First-principles data

compound  symmetry  system  theory  remark  result
gaseous Si(NMe2)2(OH)  -  name: bis(dimethylamido)(hydroxo)silicon  binary-encounter-Bethe (BEB) theory on Hartree-Fock orbitals with an ωB97M-V threshold  not checked against measurements  rate coefficient for ionization by electron impact (Maxwell–Boltzmann distribution, k_BT_e = 2 eV) 8.3e-16 m³/s; rate coefficient for ionization by electron impact (Maxwell–Boltzmann distribution, k_BT_e = 3 eV) 4.8e-15 m³/s; rate coefficient for ionization by electron impact (Maxwell–Boltzmann distribution, k_BT_e = 5 eV) 2.7e-14 m³/s; rate coefficient for ionization by electron impact (Maxwell–Boltzmann distribution, k_BT_e = 10 eV) 1.3e-13 m³/s
gaseous Cu2(iPr-amd)2 in the saturated vapor over solid Cu2(iPr-amd)2  -  molecular solid, space group: C2/c, formula units per primitive cell: 4  r2SCAN+rVV10//rev-vdW-DF2  the same calculation in rev-vdW-DF2 missed its lab check on differences between like compounds; melting and decomposition are ignored; a very soft mode may overstate the entropy and pressure  mole fraction at the temperature giving a vapor pressure of 1 Torr 1
CH$_3$C(C)NCHCHN on Al/Ni-terminated NiAl(110)  -  -  rev-vdW-DF2  -  nearest surface Ni distance from adsorbate C 1.93 Å; nearest surface Al distance from adsorbate C 1.97 Å; nearest surface Al distance from adsorbate N 1.89 Å; nearest surface Ni distance from adsorbate N 1.97 Å; longest intra-adsorbate C-C bond length 1.50 Å; longest intra-adsorbate C-N bond length 1.40 Å
tetragonal Li$_2$Ca$_2$Ta$_3$O$_{10}$  I4/mmm  r2SCAN-optimized geometry  PBEsol + Boltzmann transport with a constant mean free path  the same calculation in r2SCAN missed its lab check; so anisotropic that a polycrystal's value can lie far from the mean; numerically unsure, as it hardly conducts in one direction  ordinary low-field Hall coefficient R$_H$ for B ∥ a at 295 K (negative for electrons) -30.1 ×10⁻¹⁰ m³/C; R$_H$ (ordinary, B → 0, B ∥ c, T = 295 K, negative if electron-like) -13.3 ×10⁻¹⁰ m³/C; direction-averaged ordinary low-field Hall coefficient R$_H$ at 295 K (negative for electrons) -24.5 ×10⁻¹⁰ m³/C
low-density non-crystalline InGaZnO$_4$ (mass density 5.24 g/cm³)  -  O atom (bonded to 3 Ga at 1.85 to 1.91 Å), non-defective cell, melt-quench realization 7  r2SCAN with semicore states  such values missed their lab check; a learned potential made the glass  ¹⁷O QCC (C_Q) 6.44 MHz
α-quartz SiO2  P3221  Sc on Si's site  r2SCAN meta-GGA  this charge state isn't settled  local magnetic moment on the Sc atom in charge state +2, within its PAW sphere 0.00 μB
a (001) superlattice of rutile TiO2 and ZrO2  -  5 and 1 cation planes in turn, stress-free, space group Cmcm, the ideal rutile cell's axes a ≤ b  DFT-LDA  the same calculation in r2SCAN+rVV10 missed its lab check; the rutile cell can't hold a distortion that may lower it; undoped rutile TiO2 comes out much too soft  wavenumber of the soft transverse optical phonon polarised along a 149 cm⁻¹; soft-mode frequency ω$_s$ in the b direction 149 cm⁻¹; wavenumber of the soft transverse optical phonon polarised along c 55 cm⁻¹; relative weight of the soft mode in the phonon part of the permittivity (E ∥ a) 0.38; Δε$_{soft}$/ε$_{ion}$ along b 0.38; relative contribution of the soft mode to the lattice dielectric constant along c 0.52
adsorbate-free monoclinic HfO$_2$(-111)  -  reaction Hf(NEtMe)4 → Hf(NEtMe)3* + NEtMe* (dissociative adsorption), slab model with a 1.31 nm² lateral cell  r2SCAN+rVV10  crowded by its periodic images; the saddle covers only a later part of the step  transition-state interatomic distance of the Hf–O bond made in the reaction 1.94 Å; transition-state interatomic distance of the N–Hf bond made in the reaction 2.17 Å; R(Hf-N) in the transition-state geometry, bond broken 3.11 Å; lower bound on ν$_{imag}$ at the transition state 43 cm⁻¹